Computed values

PBE0 gives ZnSe [P63mc] (on the lattice of MnSe) a calculated E_g of 2.5 eV. Experiment gives unstrained ZnSe (wurtzite, P63mc) a band gap of 2.8 eV (300 K, direct).
PBE gives ScInSiGeO₇ [C2] (ordering with C2 symmetry, 0% of pairs unlike) a V/N of 13 Å^3/atom.
PBE+D3(BJ) gives SnCl₄ [P2/c] (keeping the ZrCl₄ lattice) a nearest-neighbor distance averaged over all atoms of 2.414 angstrom and an average Sn-site bond length (6 nearest neighbors) of 2.496 angstrom.
PBE+U gives Ba4MoCr3O12 [I4/mmm] a largest atomic spin magnetic moment of 2.850 μB.
PET-OMat-S (machine-learned potential) predicts that LaLuTa₂S₈ [Cm] (remark: without LO-TO splitting) has a highest-frequency Γ mode without LO–TO splitting of 449 cm^-1.
PBE gives Fe₂Ni₃ [P-3m1] (-1.5% (0001) biaxial strain) a lattice constant a of 2.471 angstrom, a lattice parameter c of 20.81 angstrom, a density of 8.682 g/cm³, a nearest-neighbor distance averaged over all atoms of 2.471 angstrom, a d_min(Ni–first shell) of 2.471 angstrom and a longest center-to-vertex distance in the Ni coordination polyhedron of 2.531 angstrom.
PBEsol predicts that orthorhombic ZnSiN2 [Pna21] (at 20 GPa) (remark: doubtful) has a hole effective mass (harmonic mean over directions) of 1.099 mₑ.
PW91 gives Mn₂CoNi [Pmmm] (pressurized to 8 GPa) an average DOS within approximately ±0.4 eV of the Fermi level of 1.251 states/eV per atom and a largest atomic spin magnetic moment of 2.199 μB.
MACE-MPA-0+D3(BJ) (machine-learned potential) predicts that YAgOSe [I41md] has a V/N of 19 Å^3/atom.
PET-OMAD-S (machine-learned potential) gives ordered Sc₀.₅Ga₀.₅N [C2] a formation energy per atom of -1.1 eV atom⁻¹.
MACE-MPA-0+D3(BJ) (machine-learned potential) gives ScPb2NbO6 [Pmm2] (+1% uniaxial strain along [010]) an elastic strain energy of 0.729 meV/atom and a uniaxial stress σ (positive in tension) of 1.661 GPa.
revPBE predicts that ordered In₀.₂Ga₀.₄Al₀.₄As [I-4m2] (+2% (001) biaxial strain) has a V/N of 26 Å^3/atom.